First-principles data

Calculations on Cd2Hg3Te5 (I-4m2) with SevenNet-l3i5 (machine-learned potential) yield a G_Hill of 11.98 GPa, a Young's modulus E in the Hill approximation of 32.17 GPa, a single-crystal elastic constant C11 of 53.80 GPa, a single-crystal elastic constant C12 of 18.80 GPa, a single-crystal elastic constant C13 of 29.48 GPa and a single-crystal elastic constant C33 of 42.78 GPa.
With DFT (r2SCAN), we obtain for Ba₄N₂FI (R-3m) a formation energy of -1.6 eV atom⁻¹.
Calculations on CdY₂Ag (P4/mmm) with SG4 yield a mean density of states in a window of roughly ±0.2 eV centred on EF of 0.973 states/eV per atom and a Fermi-surface average of vF of 2.868 10⁵ m/s.
Calculations on LaTlS₂ (R3m) with vdW-DF2 yield a formation energy of -1.8 eV atom⁻¹.